Computed values

| Compound | Space group | Case | Theory | Result | measured |
|---|---|---|---|---|---|
| Ce2NiGe3 | P6/mmm, No. 191 | - | r2SCAN | computed electronic band gap 0.00 eV | - |
| Ho2NiIn(010) surface | Cmcm, No. 63 | spin polarization neglected | r2SCAN | work function 3.21 eV | - |
| LiNb2O5 | Cmcm, No. 63 | neutral oxygen vacancy defect (VO), O-rich growth conditions | r2SCAN | E_f 5.20 eV | - |
| Y2O2(O2) | C2/m, No. 12 | compare: mixture | RPBE against the same mixture relaxed again | RPBE energy relative to the mixture of competing phases 65 meV/atom | - |
| BaMg8Hg15Cd8S32 | I-4, No. 82 | - | HSEsol | computed SOC-corrected band gap 1.70 eV; mass density 5.56 g cm⁻³; formation energy ΔE_cp relative to the most competing phases 40 meV/atom | - |
| La2Rh4SnSb3 | P-4m2, No. 115 | - | r2SCAN+rVV10 | B_0 128 GPa | - |
| Nb40BC28 | C2, No. 5 | spin polarization neglected | r2SCAN | cell volume per atom 12.9 Å³ per atom | - |
| Ag2WO4 | P-1, No. 2 | - | r2SCAN | formation energy -1.42 eV/atom | Ag2WO4 (phase not stated): formation enthalpy = -965.71 kJ/mol |
| Ge3Se2S | Pnma, No. 62 | - | HSE06+D3 | net magnetization 0.00 μ_B/atom | - |
| MgZrIn | Amm2, No. 38 | - | r2SCAN | computed electronic band gap 0.00 eV | - |
| Ca11Sn(O2)6F12 | P1 | - | r2SCAN | cell volume per atom 13.3 Å³ per atom | - |
| ordered CuGaTe1.5S0.5 | C2, No. 5 | - | HSE06 | net magnetization 0.00 μ_B/atom | - |
| HfRhSi | Pnma, No. 62 | isolated Cu impurity | r2SCAN | ΔH_sol(Cu on Rh site) -0.22 eV; ΔH_sol(Cu on Rh site) at saturation 0.00 eV; ΔV per Cu-for-Rh substitution -1.5 Å³; solute–vacancy binding energy of Cu substituting for Rh 0.00 eV | - |
| LaGeSe3 | P2_1/c, No. 14 | - | the study of doping limits (r2SCAN+rVV10, against HSE06's band edges) | p-type pinning energy relative to the VBM 0.15 eV | - |
| SrLaNi8B2 | P6/mmm | (10-10) surface, no spin | LDA | specific surface energy 2.02 J m⁻² | - |
| Mo3Sb7(211) surface | Im-3m, No. 229 | - | BEEF-vdW, on RPBE's structures | BEEF-vdW hydrogen adsorption energy E_ads -0.37 eV; BEEF-vdW chlorine adsorption energy E_ads -1.55 eV; hydrogen adsorption energy minus chlorine adsorption energy with the BEEF-vdW functional 1.17 eV | - |
| BaGe4O9 | P321, No. 150 | - | r2SCAN, without spin-orbit coupling, at 300 K | conduction-band density of states effective mass 0.39 mₑ; hole DOS mass 11.76 mₑ | - |
| KGe3AsP2 | Pnma, No. 62 | - | r2SCAN+rVV10 | cell volume per atom 24.2 Å³ per atom | - |
| Sr3MgSn3 | Pmmn, No. 59 | - | r2SCAN | B_0 36 GPa | - |
| Ag4TeSe2(01-2) surface | P1, No. 1 | - | r2SCAN+rVV10 | specific surface energy 0.51 J m⁻² | - |
| MgInBr3(100) surface | Pnma, No. 62 | - | r2SCAN+rVV10 | specific surface energy 0.27 J m⁻² | - |
| NaHgPO4 | Cmcm, No. 63 | - | HSE06 | computed electronic band gap 3.32 eV | - |
| SrAl2O4(001) surface | P2_1, No. 4 | - | r2SCAN | specific surface energy 1.31 J m⁻² | - |
| KNaGeO3 | Pna2_1, No. 33 | - | HSE06 | formation energy -1.81 eV/atom | - |
| Pd4AuB | C2/c, No. 15 | - | r2SCAN | mass density 12.28 g cm⁻³; formation energy ΔE_cp relative to the most competing phases -4 meV/atom; cohesive energy E_c 4.57 eV/atom; density of states at the Fermi level 0.30 per eV per atom | - |
| ScInS3 | Fddd | - | HSE06 with spin-orbit coupling | computed electronic band gap 2.15 eV | - |
| BaPdSn3 | I4mm, No. 107 | - | r2SCAN | cell volume per atom 27.4 Å³ per atom | - |
| TaMo4Si3 | I4/mcm | (110) surface, sites: 2 | RPA, on RPBE's structures | RPA adsorption energy of CO -1.97 eV | - |
| CoHf6N4 | Cmcm | neutral N vacancy, N-rich | r2SCAN | E_f 3.83 eV | - |
| ZrInSn(131) surface | Cmcm, No. 63 | - | r2SCAN | work function 4.00 eV | - |
| millerite (NiS) | R3m, No. 160 | - | r2SCAN | formation energy -0.45 eV/atom | formation enthalpy = -0.425 eV/atom (millerite, 298.15 K) |
| CaMg8Cd3S12 | P1, No. 1 | - | r2SCANh | computed electronic band gap 3.81 eV | - |